We ran optB88-vdW on Ni5Fe2W in I4/mmm and found that its magnetic moment is 0.7 Bohr magnetons per atom.
We ran r2SCAN+D3(BJ) on Ti2N2S in P-3m1 and found that its N(E) within ~0.2 eV of E_F is 0.034 states/eV per atom.